First-principles data

compound, space group, case, method, result
MnAl2O4 spinel, Fd-3m, -, GW (G0W0@r2SCAN), calculated Eg (direct) 5.28 eV; calculated Eg (with SOC) 5.27 eV; quasiparticle residue at the top of the valence band 0.77; quasiparticle weight at the conduction band minimum 0.85
Y₅Au₂Sb, I4/mcm, -, r2SCAN meta-GGA, EFG Vzz (Sb) -5.23 ×10²¹ V/m²; electric field gradient asymmetry η at the antimony nucleus 0.00; absolute value of the nuclear quadrupole coupling constant of antimony 68.7 MHz; position of the highest-frequency peak in the antimony NQR spectrum 20.6 MHz
Ir₂ZnIn₄, R3̄m, -, r2SCAN meta-GGA, average volume per atom 21.7 Å³/atom
type-II clathrate CsNa₂Si₁₇, -, -, r2SCAN meta-GGA, density of states at the Fermi level 0.26 per eV per atom
Y5Sc4, Fmmm, -, r2SCAN meta-GGA, calculated electronic band gap 0.00 eV
SrHf₄S₈, R3̄m, -, r2SCAN meta-GGA, mean Bader effective charge QB of Sr 1.58 e; mean Bader effective charge QB of Hf 2.12 e; mean Bader effective charge QB of S -1.26 e
KYbMo₂O₈, Pbcn, -, r2SCAN meta-GGA, average Bader volume per K atom 20.6 Å3; average Bader volume per Yb atom 11.8 Å3; average Bader volume per Mo atom 9.9 Å3; average Bader volume per O atom 15.5 Å3
Nb12In3Ga, Pmmm, -, r2SCAN meta-GGA, interband imaginary permittivity ε″ at 3 eV 21; interband imaginary permittivity ε″ at 5 eV 9.3
Fe₃Ni₄, Immm, -, r2SCAN meta-GGA, C_abs/V of a small sphere in water (400–700 nm) 13 μm²/μm³; C_abs/V of a small sphere in water (700–1350 nm) 5.2 μm²/μm³
K3Pb2Cl8, P-1, -, r2SCAN+rVV10, band gap pressure coefficient -61.9 meV/GPa; calculated band gap volume deformation potential 0.47 eV; calculated V(∂Eg^dir/∂V) 0.02 eV; volume scaling exponent of the magnetic moment 0.10; bulk modulus (K) 7.5 GPa
La₂Pt₉Al₁₆, Immm, -, r2SCAN meta-GGA, density of states at the Fermi level 0.24 per eV per atom
Rb₃Ag₂NpBr₉, P3̄m1, -, r2SCAN+rVV10 shifted to the HSE06 gap, ordinary-ray index of refraction at a wavelength of 589 nm 1.77; nc(589 nm) 1.82
NbSiP, I4/mmm, -, r2SCAN meta-GGA, closest P–P contact distance 2.16 Å; closest Si–Si contact distance 2.42 Å; minimum Nb–P interatomic distance 2.60 Å
K2ZnSn2Se6, P4/ncc, -, r2SCAN+rVV10, electron effective mass 0.64 m₀
La8Sn2Si, C2/m, 119Sn Mössbauer spectrum, r2SCAN meta-GGA, Sn IS vs. CaSnO₃ or SnO₂ 1.83 mm/s; quadrupole splitting (QS) at the Sn site 0.52 mm/s; EFG Vzz (Sn) -5.79 ×10²¹ V/m²; electric field gradient asymmetry η at the tin nucleus 0.71
Na₄ScPu₃S₈, R3̄m, -, r2SCAN meta-GGA, magnetization 0.48 T
TaVW4, P4/mmm, -, r2SCAN meta-GGA, ωp 6.34 eV; root-mean-square Fermi velocity 7.92 ×10⁵ m/s; product of resistivity and mean free path 10.3 ×10⁻¹⁶ Ω m²; minimum plasma energy ħω_p 5.67 eV; plasma frequency along the direction where it is highest 6.65 eV; ρλ product along the best axis 9.30 ×10⁻¹⁶ Ω m²
AgZn4Ga5, C2/m, -, r2SCAN meta-GGA, interband imaginary permittivity ε″ at 0.5 eV 186; interband imaginary permittivity ε″ at 0.75 eV 102; interband imaginary permittivity ε″ at 1 eV 67; interband imaginary permittivity ε″ at 1.25 eV 47; interband imaginary permittivity ε″ at 1.5 eV 37; interband imaginary permittivity ε″ at 2 eV 29
BaCaAgF₇, P2₁/c, -, r2SCAN shifted to the HSE06 gap, direct optical absorption onset E_onset at 1 μm⁻¹ 2.80 eV; calculated absorption edge offset above Eg 0.02 eV; direct optical absorption onset E_onset at 10 μm⁻¹ 3.06 eV; α at 589 nm (direct transitions only) 0.00 per μm; ideal PCE at 0.5 μm absorber thickness (direct transitions only) 4.3 %
Ca2NiRhGe4, Amm2, -, r2SCAN meta-GGA, mean Bader effective charge QB of Ca 1.37 e; mean Bader effective charge QB of Ni -0.48 e; mean Bader effective charge QB of Rh -0.96 e; mean Bader effective charge QB of Ge -0.33 e
Ti₂FeCo₃, R3̄m, -, r2SCAN meta-GGA, L* (CIELAB colour) 81; CIE a* 5; CIELAB yellow-blue coordinate b* 1; CIELAB chroma 5
YbSi2, I41/amd, -, r2SCAN meta-GGA, interband imaginary permittivity ε″ at 0.5 eV 67; interband imaginary permittivity ε″ at 0.75 eV 50; interband imaginary permittivity ε″ at 1 eV 44; interband imaginary permittivity ε″ at 1.25 eV 33; interband imaginary permittivity ε″ at 1.5 eV 30; interband imaginary permittivity ε″ at 2 eV 20
Hf₄SnAsN₂, P6̄m2, -, r2SCAN meta-GGA, ωp 4.63 eV; root-mean-square Fermi velocity 7.06 ×10⁵ m/s; product of resistivity and mean free path 16.8 ×10⁻¹⁶ Ω m²; minimum plasma energy ħω_p 2.80 eV; plasma frequency along the direction where it is highest 5.32 eV; ρλ product along the best axis 12.8 ×10⁻¹⁶ Ω m²
CoTa₈Se₈, Pnma, -, r2SCAN meta-GGA, minimum Co–Ta interatomic distance 2.45 Å; minimum Ta–Se interatomic distance 2.57 Å
Mg₅Cu₄, C2/m, -, r2SCAN meta-GGA, Cu 3d orbital occupancy per atom 9.9; barycentre of the filled part of the Cu 3d band referenced to the Fermi energy -3.16 eV
Sr₂RhAl, R3m, -, r2SCAN+rVV10, calculated electronic band gap 0.00 eV
C₂₆H₃₈N₂, P1̄, -, r2SCAN+rVV10 shifted to the HSE06 gap, direct optical absorption onset E_onset at 1 μm⁻¹ 5.04 eV; calculated absorption edge offset above Eg 0.04 eV; direct optical absorption onset E_onset at 10 μm⁻¹ 5.67 eV; α at 589 nm (direct transitions only) 0.00 per μm; ideal PCE at 0.5 μm absorber thickness (direct transitions only) 0.0 %
Rb₂LiNp₂S₆, C2/m, -, r2SCAN+rVV10, largest local spin moment inside an integration sphere 2.64 μB
Hf₄AlSi₄, C2/m, -, r2SCAN meta-GGA, mean Bader effective charge QB of Hf 1.36 e; mean Bader effective charge QB of Al 1.25 e; mean Bader effective charge QB of Si -1.68 e
LaIrP, I4₁md, -, r2SCAN meta-GGA, product of resistivity and electron mean free path along the least favourable axis 26.0 ×10⁻¹⁶ Ω m²
C₁₀H₇F₂MnO₂, P1̄, -, r2SCAN+rVV10, second-order elastic constant C24 1.1 GPa; second-order elastic constant C25 -0.6 GPa; second-order elastic constant C26 -2.6 GPa; second-order elastic constant C34 1.7 GPa; second-order elastic constant C35 -2.2 GPa; second-order elastic constant C36 1.3 GPa
KIr(PO4)2, C2/m, -, r2SCAN meta-GGA, E_above_hull 8 meV/atom; atomisation energy per atom 5.01 eV atom⁻¹; ρ 4.23 g/cc; DFT+SOC formation energy -1.900 eV atom⁻¹; atomization energy per atom with SOC 4.96 eV atom⁻¹